Computed values

TiN(001)/m-HfO2(010)/TiN(001) stack with an interstitial H, in m-HfO2, 4.2 Å from the electrode surface plane at interface 1, areal density 9.4×10¹³ cm⁻² | HSE06 (remark: one site in one model; includes another atom's leaving its site; includes a wider rearrangement of the stack; only its sign was checked against measurements) | ΔΦB,n (> 0 when the effective work function increases) 0.30 eV